First-principles data

When Li2SnPbBr6 (Pm) is calculated with DFT-HSE06, the energy of mixing from LiSnBr3 and LiPbBr3 in the P21/m structure is 0.469 meV/atom.